Formula	Symmetry	Case	Functional	Remark	Surface energy [J/m²]
Al₆Cu₂Ru	P3̄m1	(101̄0)-oriented surface, 10.5 Å thick	HSE06 hybrid DFT	doubtful: it includes the strain energy of another functional's geometry	1.59
PtCaSi	Pnma	(010)-oriented surface, 8.7 Å thick	HSE06 hybrid DFT	doubtful: it includes the strain energy of another functional's geometry	1.05
Ni₂Mn₃	P4/mmm	(001)-oriented surface, 7.6 Å thick	r2SCAN meta-GGA	-	3.12
Sc₂La₂Ge₂N	I4/mmm	(100)-oriented surface, 6.5 Å thick	PET-OMat-S (machine-learned potential)	-	1.12